Calculated properties

Crystal  Case  Functional  Remark  Result
gaseous Mo(CO)4(SMe2)⁺  doublet, cation of: tetracarbonyl(dimethyl sulfide)molybdenum  ωB97X-D3(BJ)  -  minimum Mo–C distance between central atom and ligand 2.000 Å; longest Mo–C distance from the central atom to a ligand 2.103 Å; Mo–S distance 2.418 Å; smallest ∠(C–Mo–C) 90 deg; θ_max(C–Mo–C) 180 deg; smallest angle between Mo–C and Mo–S bonds at the same Mo atom 90 deg
gaseous Mo(CO)5(SMe2)  -  PBE0-D3(BJ)  -  shortest center-to-ligand Mo-C distance 1.981 Å; max. Mo-C bond length (central atom to ligand) 2.047 Å; Mo-S internuclear separation (center-ligand) 2.556 Å; q_IAO of the central Mo 0.17 e; Q_Bader of the central Mo 1.28 e
gaseous Mo(C4H6)(CO)4⁺  doublet, cation of: (butadiene)tetracarbonylmolybdenum  ωB97X-D3(BJ)  -  minimum Mo–C distance between central atom and ligand 2.082 Å; longest Mo–C distance from the central atom to a ligand 2.364 Å; smallest ∠(C–Mo–C) 84 deg; θ_max(C–Mo–C) 168 deg; smallest C-Mo-C4H6 angle 96 degrees; largest C-Mo-C4H6 angle 127 degrees
gaseous Mo(cod)  name: (1,5-cyclooctadiene)molybdenum  ωB97X-D3(BJ)  -  minimum Mo–C distance between central atom and ligand 2.087 Å; longest Mo–C distance from the central atom to a ligand 2.096 Å
gaseous Mo(MeCp)(NO)  name: (methylcyclopentadienyl)(nitrosyl)molybdenum  ωB97X-D3(BJ)  a ground state's spin is unsure  minimum Mo–C distance between central atom and ligand 2.279 Å; longest Mo–C distance from the central atom to a ligand 2.405 Å; Mo–N distance 1.771 Å; MeCp-Mo-N angle 132 degrees
gaseous Mo(PhEt)(CO)2  name: dicarbonyl(ethylbenzene)molybdenum  ωB97X-D3(BJ)  -  minimum Mo–C distance between central atom and ligand 1.986 Å; longest Mo–C distance from the central atom to a ligand 2.306 Å; C–Mo–C interatomic angle 89 deg; smallest C-Mo-PhEt angle 124 degrees; largest C-Mo-PhEt angle 125 degrees
gaseous Mo(CO)5(NCMe)  NCMe: acetonitrile  PBE0-D3(BJ)  -  shortest center-to-ligand Mo-C distance 1.979 Å; max. Mo-C bond length (central atom to ligand) 2.043 Å; Mo-N internuclear separation (center-ligand) 2.179 Å; q_IAO of the central Mo 0.26 e; Q_Bader of the central Mo 1.37 e
gaseous Mo(C2H4)(CO)3  name: tricarbonyl(ethylene)molybdenum  ωB97X-D3(BJ)  -  minimum Mo–C distance between central atom and ligand 1.912 Å; longest Mo–C distance from the central atom to a ligand 2.359 Å; smallest ∠(C–Mo–C) 87 deg; θ_max(C–Mo–C) 89 deg; smallest C-Mo-C2H4 angle 93 degrees; largest C-Mo-C2H4 angle 173 degrees
gaseous MoCp(CO)(NO)⁻  doublet, anion of: carbonyl(cyclopentadienyl)(nitrosyl)molybdenum  ωB97X-D3(BJ)  -  minimum Mo–C distance between central atom and ligand 1.934 Å; longest Mo–C distance from the central atom to a ligand 2.405 Å; Mo–N distance 1.778 Å; angle between the Mo–C bond and the Mo–Cp centroid vector 124 deg; ∠C–Mo–N 90 deg; Cp(centroid)–Mo–N angle 146 deg
gaseous MoCp(CO)⁺  triplet, cation of: carbonyl(cyclopentadienyl)molybdenum  ωB97X-D3(BJ)  -  minimum Mo–C distance between central atom and ligand 2.058 Å; longest Mo–C distance from the central atom to a ligand 2.320 Å; angle between the Mo–C bond and the Mo–Cp centroid vector 114 deg
gaseous Mo(CO)3⁺  doublet, cation of: tricarbonylmolybdenum  ωB97X-D3(BJ)  -  minimum Mo–C distance between central atom and ligand 1.966 Å; longest Mo–C distance from the central atom to a ligand 1.994 Å; smallest ∠(C–Mo–C) 82 deg; θ_max(C–Mo–C) 94 deg
gaseous Mo(C6H6)(CO)2⁻  doublet, anion of: (benzene)dicarbonylmolybdenum  ωB97X-D3(BJ)  -  minimum Mo–C distance between central atom and ligand 1.969 Å; longest Mo–C distance from the central atom to a ligand 2.289 Å; C–Mo–C interatomic angle 85 deg; C-Mo-C6H6 angle 133 degrees
gaseous MoCp2(OH)⁻  singlet, anion of: bis(cyclopentadienyl)(hydroxo)molybdenum  ωB97X-D3(BJ)  -  minimum Mo–C distance between central atom and ligand 2.216 Å; longest Mo–C distance from the central atom to a ligand 2.325 Å; Mo–O distance 2.097 Å; angle at Mo between the Cp ring centers 147 deg; Cp(centroid)–Mo–O angle 107 deg
gaseous MoCpMe(CO)3⁻  doublet, rearranged, anion of: tricarbonyl(cyclopentadienyl)(methyl)molybdenum  ωB97X-D3(BJ)  -  shortest Mo–C distance 1.916 Å
gaseous MoCp2Cl⁺  singlet, cation of: chlorobis(cyclopentadienyl)molybdenum  ωB97X-D3(BJ)  a ground state's spin is unsure  minimum Mo–C distance between central atom and ligand 2.262 Å; longest Mo–C distance from the central atom to a ligand 2.335 Å; Mo–Cl distance 2.273 Å; angle between the Mo–Cl bond and the Mo–Cp centroid vector 110 deg; angle at Mo between the Cp ring centers 139 deg
gaseous Mo(PhEt)(CO)⁻  doublet, anion of: carbonyl(ethylbenzene)molybdenum  ωB97X-D3(BJ)  -  minimum Mo–C distance between central atom and ligand 1.966 Å; longest Mo–C distance from the central atom to a ligand 2.272 Å; C-Mo-PhEt angle 141 degrees
gaseous Mo(EtCp)(NO)  name: (ethylcyclopentadienyl)(nitrosyl)molybdenum  ωB97X-D3(BJ)  a ground state's spin is unsure  minimum Mo–C distance between central atom and ligand 2.279 Å; longest Mo–C distance from the central atom to a ligand 2.404 Å; Mo–N distance 1.771 Å; EtCp-Mo-N angle 131 degrees
gaseous MoCp(OMe)2⁻  triplet, anion of: (cyclopentadienyl)dimethoxomolybdenum  ωB97X-D3(BJ)  -  minimum Mo–C distance between central atom and ligand 2.233 Å; longest Mo–C distance from the central atom to a ligand 2.326 Å; minimum Mo–O distance between central atom and ligand 2.006 Å; longest Mo–O distance from the central atom to a ligand 2.011 Å; smallest Cp–Mo–O bond angle 134 deg; largest cyclopentadienyl–Mo–O angle 138 deg
gaseous MoEtCl⁻  sextet, rearranged, anion of: chloro(ethyl)molybdenum  ωB97X-D3(BJ)  -  shortest Mo–C distance 2.251 Å; Mo–Cl distance 2.490 Å
gaseous [MoCp(CO)3]2  -  PBE0-D3(BJ)  -  shortest center-to-ligand Mo-C distance 1.953 Å; max. Mo-C bond length (central atom to ligand) 2.384 Å; q_IAO of the central Mo 0.50 e; Q_Bader of the central Mo 1.27 e; intramolecular distance between the two central atoms 3.190 Å
gaseous MoCpBr2⁻  triplet, anion of: dibromo(cyclopentadienyl)molybdenum  ωB97X-D3(BJ)  -  minimum Mo–C distance between central atom and ligand 2.190 Å; longest Mo–C distance from the central atom to a ligand 2.298 Å; distance from central Mo to ligand Br 2.539 Å; Br–Mo–Br interatomic angle 99 deg; min ∠(Br–Mo–Cp) 130 deg; greatest angle between the Mo–Br and Mo–Cp vectors 131 deg
gaseous Mo(EtCp)(CO)2⁺  singlet, rearranged, cation of: dicarbonyl(ethylcyclopentadienyl)molybdenum  ωB97X-D3(BJ)  a ground state's spin is unsure  shortest Mo–C distance 1.982 Å
gaseous Mo(EtCp)(CO)2(NO)  -  PBE0-D3(BJ)  -  shortest center-to-ligand Mo-C distance 1.974 Å; max. Mo-C bond length (central atom to ligand) 2.375 Å; Mo-N internuclear separation (center-ligand) 1.801 Å; q_IAO of the central Mo 0.60 e; Q_Bader of the central Mo 1.44 e
gaseous MoMe5  -  PBE0-D3(BJ)  -  shortest center-to-ligand Mo-C distance 2.076 Å; max. Mo-C bond length (central atom to ligand) 2.116 Å; q_IAO of the central Mo 1.22 e; Q_Bader of the central Mo 1.70 e
gaseous Mo(cod)(CO)  name: carbonyl(1,5-cyclooctadiene)molybdenum  ωB97X-D3(BJ)  -  minimum Mo–C distance between central atom and ligand 1.934 Å; longest Mo–C distance from the central atom to a ligand 2.175 Å; C-Mo-cod angle 105 degrees
gaseous MoCp2Me2  name: bis(cyclopentadienyl)dimethylmolybdenum  ωB97X-D3(BJ)  -  minimum Mo–C distance between central atom and ligand 2.224 Å; longest Mo–C distance from the central atom to a ligand 2.349 Å; C–Mo–C interatomic angle 76 deg; angle between the Mo–C bond and the Mo–Cp centroid vector 105 deg; angle at Mo between the Cp ring centers 141 deg
gaseous Mo(CO)3(PF3)⁻  doublet, anion of: tricarbonyl(trifluorophosphine)molybdenum  ωB97X-D3(BJ)  -  minimum Mo–C distance between central atom and ligand 1.907 Å; longest Mo–C distance from the central atom to a ligand 2.025 Å; Mo–P distance 2.194 Å; smallest ∠(C–Mo–C) 90 deg; θ_max(C–Mo–C) 170 deg; smallest angle between Mo–C and Mo–P bonds at the same Mo atom 84 deg
gaseous MoCpF2⁺  triplet, cation of: (cyclopentadienyl)difluoromolybdenum  ωB97X-D3(BJ)  a ground state's spin is unsure  minimum Mo–C distance between central atom and ligand 2.270 Å; longest Mo–C distance from the central atom to a ligand 2.342 Å; distance from central Mo to ligand F 1.836 Å; smallest Cp–Mo–F bond angle 118 deg; largest cyclopentadienyl–Mo–F angle 124 deg; F–Mo–F interatomic angle 118 deg
gaseous Mo(CO)2(CNMe)⁺  doublet, cation of: dicarbonyl(methyl isocyanide)molybdenum  ωB97X-D3(BJ)  a ground state's spin is unsure  minimum Mo–C distance between central atom and ligand 1.949 Å; longest Mo–C distance from the central atom to a ligand 2.051 Å; smallest ∠(C–Mo–C) 80 deg; θ_max(C–Mo–C) 89 deg
gaseous Mo(CO)5(CNMe)  CNMe: methyl isocyanide  PBE0-D3(BJ)  -  shortest center-to-ligand Mo-C distance 2.025 Å; max. Mo-C bond length (central atom to ligand) 2.111 Å; q_IAO of the central Mo 0.23 e; Q_Bader of the central Mo 1.34 e
gaseous Mo(MeCp)(CO)2  name: dicarbonyl(methylcyclopentadienyl)molybdenum  ωB97X-D3(BJ)  -  minimum Mo–C distance between central atom and ligand 1.963 Å; longest Mo–C distance from the central atom to a ligand 2.361 Å; C–Mo–C interatomic angle 82 deg; smallest C-Mo-MeCp angle 121 degrees; largest C-Mo-MeCp angle 122 degrees
gaseous MoCp2H⁺  triplet, cation of: bis(cyclopentadienyl)hydridomolybdenum  ωB97X-D3(BJ)  -  minimum Mo–C distance between central atom and ligand 2.303 Å; longest Mo–C distance from the central atom to a ligand 2.311 Å; distance from central Mo to ligand H 1.674 Å; angle at Mo between the Cp ring centers 156 deg; Cp(centroid)–Mo–H angle 102 deg